CuAg2SnSe4 in I-4
functional: GGA-PBEsol
formation energy from the elements: -0.18 eV per atom

Ta$_{2}$VFe$_{3}$ in R-3m
functional: r2SCAN+rVV10
remark: doubtful: it includes the strain energy of another functional's geometry
formation energy from the elements: -0.12 eV per atom

Rb$_{5}$TlC$_{2}$O$_{6}$F$_{2}$ in Pm
functional: r²SCAN
formation energy from the elements: -2.01 eV per atom

LaAuSeTe in R-3m
functional: mBEEF
formation energy from the elements: -1.33 eV per atom

CaBi2HfO6 in R3
functional: SCAN
remark: doubtful: it includes the strain energy of another functional's geometry
formation energy from the elements: -2.44 eV per atom

HfSnO$_{4}$ in Cmmm
functional: HSE
remark: doubtful: it includes the strain energy of another functional's geometry
formation energy from the elements: -2.64 eV per atom

Na2ZnSiTe4 in I-4
functional: PET-OMat-S (machine-learned potential)
formation energy from the elements: -0.51 eV per atom

SrTe in F-43m
functional: LDA
remark: doubtful: it includes the strain energy of another functional's geometry
formation energy from the elements: -1.39 eV per atom

Y$_{3}$PdAl$_{5}$ in P-62m
functional: SCAN+rVV10
formation energy from the elements: -0.76 eV per atom

BAl$_{4}$As$_{4}$Sb in Imm2
functional: r²SCAN
formation energy from the elements: -0.27 eV per atom

NaAgGa$_{2}$Te$_{4}$ in I-4
functional: SCAN
formation energy from the elements: -0.44 eV per atom

FeCuZn$_{6}$ in P4/mmm
functional: HSE
remark: not the ground state
formation energy from the elements: -0.01 eV per atom

CaSnS$_{2}$ in P4/mmm
functional: LDA
formation energy from the elements: -1.43 eV per atom

FrCdICl$_{2}$ in P4/mmm
functional: GGA-PBEsol
formation energy from the elements: -1.32 eV per atom

LiCuIn$_{2}$Se$_{4}$ in I-42m
functional: GGA-PBEsol
formation energy from the elements: -0.62 eV per atom

InHHfF$_{6}$ in P1
functional: GGA-PBEsol
formation energy from the elements: -2.79 eV per atom

AgInSTe in I2$_{1}$2$_{1}$2$_{1}$
functional: r2SCAN+SOC
remark: doubtful: it includes the strain energy of another functional's geometry
formation energy from the elements: -0.45 eV per atom

thionyl chloride in P2$_{1}$/m
functional: PBEsol+D3(BJ)
formation energy from the elements: -0.76 eV per atom

Ca2S5O in C2
functional: r²SCAN
formation energy from the elements: -1.14 eV per atom

CaLaAuNi in Amm2
functional: LDA
formation energy from the elements: -0.49 eV per atom

CaAu$_{2}$Ge$_{2}$ in I4/mmm
functional: LDA
formation energy from the elements: -0.51 eV per atom

FrCs$_{4}$HBr$_{4}$ in I4/m
functional: GGA-PBEsol
formation energy from the elements: -1.53 eV per atom

LuAgO in P4/nmm
functional: HSE
formation energy from the elements: -2.08 eV per atom

ScAgZnAl in F-43m
functional: GGA-PBEsol
formation energy from the elements: -0.36 eV per atom

BaSn$_{3}$O$_{4}$ in P-62c
functional: MACE-MPA-0 (machine-learned potential)
formation energy from the elements: -1.82 eV per atom

K$_{2}$SCl$_{6}$ in C2/m
functional: HSE
formation energy from the elements: -0.99 eV per atom

MgAgZn$_{4}$Al$_{6}$ in C2/m
functional: LDA
remark: doubtful: it includes the strain energy of another functional's geometry
formation energy from the elements: 0.03 eV per atom

In3Ga2P4Sb in R3m
functional: LDA
remark: doubtful: it includes the strain energy of another functional's geometry
formation energy from the elements: -0.18 eV per atom

SnSi$_{3}$Ge$_{3}$C in Cm
functional: GGA-PBEsol
formation energy from the elements: 0.27 eV per atom

Hf$_{2}$Mo$_{2}$CN$_{2}$ in Imm2
functional: BEEF-vdW
formation energy from the elements: -0.71 eV per atom

K$_{2}$TaBiO$_{6}$ in Fm-3m
functional: GGA-PBEsol
formation energy from the elements: -1.94 eV per atom

CaCoPtO$_{6}$ in P312
functional: HSE
remark: doubtful: the run may have ended in a false, metastable or unconverged electronic or spin state
formation energy from the elements: -1.01 eV per atom